Compound; Symmetry; Method; Result
tetragonal DyMn2Ge2; I4/mmm; DFT-r2SCAN; "number of electrons in occupied 5d states per Dy atom 2.2; normalized first moment of the occupied Dy 5d projected density of states about EF -2.84 eV; number of electrons in occupied 3d states per Mn atom 5.6; normalized first moment of the occupied Mn 3d projected density of states about EF -3.10 eV; number of electrons in occupied 4s states per Ge atom 1.4; normalized first moment of the occupied Ge 4s projected density of states about EF -9.40 eV"
trigonal Ca3Pd2Zn2P4; P-3m1; DFT-r2SCAN; "number of electrons in occupied 4d states per Pd atom 9.4; normalized first moment of the occupied Pd 4d projected density of states about EF -3.31 eV; number of electrons in occupied 3d states per Zn atom 10; normalized first moment of the occupied Zn 3d projected density of states about EF -7.20 eV; number of electrons in occupied 3p states per P atom 4.5; normalized first moment of the occupied P 3p projected density of states about EF -2.79 eV"
monoclinic zinc tetrafluoroborate; C2/m; r²SCAN+rVV10; "number of electrons in occupied 3d states per Zn atom 10; occupied Zn 3d band center relative to the valence band maximum -2.62 eV; number of electrons in occupied 2p states per B atom 0.8; occupied B 2p band center relative to the valence band maximum -4.53 eV; number of electrons in occupied 2p states per F atom 5.5; occupied F 2p band center relative to the valence band maximum -2.35 eV"
triclinic Na2HfGe2O7; P-1; DFT-r2SCAN; "number of electrons in occupied 2p states per O atom 5.1; occupied O 2p band center relative to the valence band maximum -1.94 eV"
rhombohedral Au5Zn5Al2; R-3m; DFT-r2SCAN; "number of electrons in occupied 5d states per Au atom 9.7; normalized first moment of the occupied Au 5d projected density of states about EF -5.41 eV; number of electrons in occupied 3d states per Zn atom 10; normalized first moment of the occupied Zn 3d projected density of states about EF -7.85 eV; number of electrons in occupied 3p states per Al atom 3.0; normalized first moment of the occupied Al 3p projected density of states about EF -4.02 eV"
Au14ZnIn; P4/mmm; DFT-r2SCAN; "number of electrons in occupied 5d states per Au atom 9.8; normalized first moment of the occupied Au 5d projected density of states about EF -4.49 eV; number of electrons in occupied 3d states per Zn atom 10; normalized first moment of the occupied Zn 3d projected density of states about EF -7.83 eV; number of electrons in occupied 5s states per In atom 1.3; normalized first moment of the occupied In 5s projected density of states about EF -6.60 eV"
La4P3; I-43d; r²SCAN+rVV10; "number of electrons in occupied 5d states per La atom 2.2; number of electrons in occupied 4f states per La atom 0.2; normalized first moment of the occupied La 4f projected density of states about EF -1.96 eV; number of electrons in occupied 3p states per P atom 3.7; normalized first moment of the occupied P 3p projected density of states about EF -2.74 eV"
hexagonal YNiPtGa; P6_3mc; DFT-r2SCAN; "number of electrons in occupied 4d states per Y atom 2.0; normalized first moment of the occupied Y 4d projected density of states about EF -2.72 eV; number of electrons in occupied 3d states per Ni atom 8.9; normalized first moment of the occupied Ni 3d projected density of states about EF -1.58 eV; number of electrons in occupied 5d states per Pt atom 9.0; normalized first moment of the occupied Pt 5d projected density of states about EF -3.72 eV"